* PtCo2Cu3 in P-6m2: AM05 net magnetization 0.60 μB/atom
* SrCu3O4 in Cmmm, -0.5% uniaxial strain along [010]: TM net magnetization 0.00 μB/atom